Calculated properties

## hafnium titanium silicide (HfTiSi4) [F222]
r2SCAN results
V/N: 15.0 Å^3/atom

## VWS2Se2 [P-3m1]
LDA results
remark: doubtful
V/N: 17.8 Å^3/atom

## ZnO [P3m1], +2.4% uniaxial strain along [11-20]
r2SCAN results
mean transverse normal strain: -0.934 %

## BaZnO2 [P3121], -1.6% biaxial strain in the (10-10) plane
DSH results
computed direct band gap: 5.226 eV